Calculations on an O atom (of a hydroxyl; neighbours Zn at 2.00 Å (which has 4 O), Zn at 2.03 Å (4 O), Zn at 2.13 Å (4 O); H at 0.970 Å; 0.97 Å from the defect) at interstitial H (charge -1; as a hydroxyl; nearest metals Zn at 2.3 Å, In at 2.4 Å, Zn at 2.5 Å, Zn at 2.6 Å and In at 3.1 Å) in amorphous In-Zn oxide (In:Zn = 1:2) with HSE06 ΔSCF on r2SCAN geometries (remark: a learned potential made the glass; it may ionize in a larger cell; metals trap two of the electrons, and in HSE06 such forms are almost never as stable as charge +1; includes a lasting rearrangement of the glass; without the cell's charged background, about 0.2 eV higher per unit of positive charge) yield a core-level O 1s binding-energy shift (relative to its element's mean in the defect-free film) of 2.03 eV.